First-principles data

Q: What does r²SCAN with spin–orbit coupling give for La2OTe2 in Ibam (remark: The undoped crystal's own electrons and holes change the coefficient by 10 μV/K or more up to 10¹⁸ per cm³ at 600 K and up to 10¹⁹ at 900 K, and the second set's often at heavier doping and lower temperature too. Those values, of which some even have their sign reversed, hang on the gap, and on giving electrons and holes the same relaxation time. r2SCAN usually makes a gap too narrow. HSE06 gives these bands a gap of 0.59 eV)?
A: The intrinsic S at room temperature is -37 μV/K, the intrinsic S at 600 K is -49 μV/K and the intrinsic S at 900 K is -56 μV/K.

Q: What does HSE06 with spin–orbit coupling give for antiperovskite TlSc3C?
A: The intrinsic S at room temperature is -43 μV/K, the intrinsic S at 600 K is -10 μV/K and the intrinsic S at 900 K is 10 μV/K.

Task: estimate the r²SCAN with spin–orbit coupling result for tetragonal BeCu2SiS4 in I-42m.
Answer: a-axis Seebeck coefficient α_a (undoped, T = 900 K) -567 μV/K and c-axis Seebeck coefficient α_c (undoped, T = 900 K) 400 μV/K

Task: estimate the r²SCAN with spin–orbit coupling result for tetragonal Bi2ZnBa in I4/mmm (remark: The undoped crystal's own electrons and holes change the coefficient by 10 μV/K or more up to 10²⁰ per cm³ at 300 K, up to 10²¹ at 600 K and up to 10²¹ at 900 K, and the second set's often at heavier doping and lower temperature too. Those values, of which some even have their sign reversed, hang on the overlap, and on giving electrons and holes the same relaxation time. r2SCAN can close a real gap. HSE06 gives these bands no gap).
Answer: a-axis Seebeck coefficient α_a (undoped, T = 300 K) 35 μV/K, a-axis Seebeck coefficient α_a (undoped, T = 600 K) 2 μV/K, a-axis Seebeck coefficient α_a (undoped, T = 900 K) -20 μV/K, c-axis Seebeck coefficient α_c (undoped, T = 300 K) -61 μV/K, c-axis Seebeck coefficient α_c (undoped, T = 600 K) -32 μV/K and c-axis Seebeck coefficient α_c (undoped, T = 900 K) -9 μV/K

Task: estimate the r²SCAN with spin–orbit coupling result for SrGeSe2 in Pmc21 (remark: The undoped crystal's own electrons and holes change the coefficient by 10 μV/K or more up to 10¹⁸ per cm³ at 900 K, and the second set's often at heavier doping and lower temperature too. Those values hang on the gap, and on giving electrons and holes the same relaxation time. r2SCAN usually makes a gap too narrow. HSE06 gives these bands a gap of 1.07 eV).
Answer: intrinsic S at 600 K -216 μV/K and intrinsic S at 900 K -195 μV/K

Q: What does HSE06 with spin–orbit coupling give for trigonal Sn5Bi2S8 in P-3m1?
A: The intrinsic S at room temperature is 72 μV/K, the intrinsic S at 600 K is 74 μV/K and the intrinsic S at 900 K is 67 μV/K.

Q: What does HSE06 with spin–orbit coupling give for monoclinic Bi2S3 in C2/m?
A: The S (undoped, third-best conducting axis, 300 K) is -598 μV/K, the S (undoped, third-best conducting axis, 600 K) is 298 μV/K and the S (undoped, third-best conducting axis, 900 K) is 276 μV/K.

Task: estimate the HSE06 with spin–orbit coupling result for AgBSe2 in P-1.
Answer: intrinsic S at 900 K -290 μV/K